Compound & Space group & Case & Functional & Remark & Result \\
\hline
Pd5Mg & P-62m & - & DFT-r2SCAN & - & volume 15 Å³ per atom \\
Hg5Se3Te2 & Imm2 & - & Stillinger-Weber (force field) & - & shear modulus (Hill average) 16.61 GPa; Young's modulus (Hill average) 44.62 GPa; Poisson's ratio (Hill average) 0.343; longitudinal speed of sound in a polycrystal 2.912 km/s; transverse speed of sound in a polycrystal 1.423 km/s; elastic Debye temperature 152.7 K \\
RbCuS & I4/mmm & started as I4/mmm & DFT-PBEsol & - & energy of formation -0.7 eV per atom \\
RuAu & P-3m1 & - & r2SCAN+SOC & - & density of states within about 0.2 eV of the Fermi level 0.756 states/eV per atom; mean Fermi velocity 4.820 10⁵ m/s \\
YPdAs & F-43m & - & PET-MAD-S 1.6+D3(BJ) (machine-learned potential) & - & energy of formation -1.3 eV per atom \\
LaMn2Sb2 & P-3m1 & - & DFT-PBEsol & - & net moment 0.0 μB per atom \\
CuSiO3 & Pmma & - & r2SCAN-L & not the ground state & net moment 0.2 μB per atom \\
Li2ZnSiS2Te2 & C2 & - & PET-OMat-S (machine-learned potential) & - & energy of formation -0.8 eV per atom \\
MoTaNbAl9 & Fmm2 & - & MACE-MPA-0 (machine-learned potential) & - & lowest optical phonon at the zone centre (negative if imaginary) 86.09 cm⁻¹ \\
Ca2InSn & P4/mmm & - & DFT (LDA) & doubtful & mean Fermi velocity 6.756 10⁵ m/s \\
TaNi2In & Fm-3m & - & DFT-r2SCAN & - & density 11.95 g/cm³; mean distance to the nearest neighbour 2.652 Å; lattice constant a 6.125 Å; mean distance from the Ni site to its 8 nearest neighbours 2.652 Å \\
Nb4C2SeSTe2 & Cm & - & DFT (LDA) & doubtful: it includes the strain energy of another functional's geometry & energy of mixing from Nb2CSTe and Nb2CSeTe in the P3m1 structure 0.505 meV/atom \\